TM gives rhombohedral GeSi8C in R3m, rhombohedral (+0.5% (10-10) biaxial strain) a density of states within about 0.2 eV of the Fermi energy of 0.072 states/eV per atom.
DFT (r2SCAN) predicts that Y3RuAl3Sn2 in P-62m (on the lattice of Sc3RuAl3Sn2) has a density of states within about 0.2 eV of the Fermi energy of 0.337 states/eV per atom.